Simulation summary

AlMoZr₂ (P4/mmm) / r²SCAN / L* value 77 / CIE a* 2 / CIE b* -5 / chroma in the CIE L*a*b* colour space 6
PuThS₂ (R-3m) / r²SCAN / net spin moment 0.00 Bohr magnetons per atom
Sc₄Au₃SrO₁₂ (Im-3) / r²SCAN / ε_2 at 3 eV excluding the intraband (Drude) term 2.4 / ε_2 at 5 eV excluding the intraband (Drude) term 7.3
PaICl (C2/m) / r2SCAN+rVV10 / b-axis electron effective mass 2.0 m₀ / effective mass of electrons at an angle of 3° to the normal of the ab plane 6.4 m₀ / m_e* (3° from [100]) 19 m₀